Computed values

Bi2NiMnO6 (bismuth nickel manganese oxide) (R-3, rhombohedral); r²SCAN+U; magnetic moment per atom 0.50 μ_B/atom; vs experimental value: Bi2NiMnO6 (C2): saturation moment per atom 0.4 μB (bulk)
SrCu4Sb3 (P4/mmm); r2SCAN; magnetic moment per atom 0.00 μ_B/atom